Simulation summary

Formula & Symmetry & Theory & Result \\
\hline
Pr2Mn3Cu9As7 & P-6, #174 & r²SCAN & formation energy -0.46 eV per atom \\
Cs2PbO3 & Cmcm, #63 & r2SCAN+SOC & r2SCAN gap with the coupling 2.06 eV \\